[DD-r2SCAN] α-Al2O3 (space group R-3c, no. 167), Pd_{Al} defect, net magnetization 2 μB (q = -1), 1 μB (q = -2): transition level ε(-/2-) measured from the VBM = 6.87 eV, transition level ε(-/2-) measured down from the CBM = 3.28 eV
[HSE06 (partly with r2SCAN force constants) + T-matrix and Boltzmann transport] β-SiC, B_{i} defect, defects of charge +1 at 1 × 10²⁰ cm⁻³, no scattering by free electrons or holes (remark: the same calculation in r2SCAN missed its lab check on dopants that give free carriers; the defect's scattering is probably a little low; may not be converged in the phonon mesh; from a small supercell, whose images affect the defect strongly): suppression of the phonon thermal conductivity at 300 K = 41 %, 1/κ_defective − 1/κ_pristine at 300 K = 1.3 m K/kW
[r2SCAN on PBEsol geometries] cubic RuSi (space group Pm-3m, no. 221), random distribution of Si on the Ru sublattice, 12% of Ru sites, equivalent to 6.1 per 100 total lattice sites (remark: many defects may have changed form on relaxing; not fully relaxed): estimated relative weight of Si states in the Fermi-level PDOS = 26 %, estimated relative weight of Ru states in the Fermi-level PDOS = 74 %
[r2SCAN ΔSCF on r2SCAN+rVV10 geometries] clean (010) face of orthorhombic NiSi (Pnma, shortest axis b), C atom (in C2H5Zn; bonded to 2 H, C and Zn, and to Ni of the surface) of reacted ZnEt2 (split into C2H5Zn (on Ni and Si) and C2H5 (on Si)), surface coverage 0.44 nm⁻² (remark: its lab check passed, but had no case like this; the thin slab distorts; the surface is metastable, as it has a lower form; other products may be lower): Fermi-referenced C 1s XPS binding energy calibrated to a single measured peak = 283.37 eV
[r2SCAN+rVV10] hexafluoroacetylacetone (enol) adsorbed on bare θ-TaN(0001), ending in Ta, coverage 1.12 per nm², reacted: split into C5HO2F6 (on Ta) and H (on Ta), 1 O-H bond opened (remark: this method missed its lab check; the surface is metastable, as it has a lower form; other products may be lower): reactive chemisorption energy, gas-phase reference (negative = exothermic) = -7.35 eV
[r2SCAN-D4/SMD//B3LYP-D4 with 12 explicit outer waters] the aqueous equilibrium [CoCl3(H2O)3]⁻ + Cl⁻ ⇌ [CoCl4]²⁻ + 3 H2O (remark: the same calculation in ωB97M-V/SMD missed its lab check; the method's mean absolute error on like measurements is 1.9 log units): lg K for complex formation at 25 °C = -3.0
[ωB97M-V//r2SCAN+rVV10 with a CCSD(T) cluster correction] α-cristobalite SiO2(101) with single silanols (one OH per surface Si) at 4.9 per nm², reaction O-Mo(NMe2)3* → O-Mo(NMe2)(NMeCH2)* + HNMe2 (hydrogen transfer between ligands; following O-H* + Mo(NMe2)4 → O-Mo(NMe2)3* + HNMe2; the grafted Mo is bonded to one O of the surface), periodic surface cell, 1.63 nm² (remark: not checked against measurements; a spin crossing wasn't calculated): energy barrier = 1.51 eV, ΔE‡_rev (adsorbed products) = 1.19 eV, overall energy barrier including desorption (largest rise from any state to a later one) = 1.51 eV
[r2SCAN+rVV10] m-ZrO2 (110) slab in vacuum (P21/c, 8 cation layers), 3 O adsorbed as peroxide per 39 Å² cell on each surface (remark: not checked against measurements): mean bond length of peroxide O bound to 3 cations (at the surface) = 2.27 Å, mean Bader charge of peroxide O bound to 3 cations (at the surface) = -0.75 e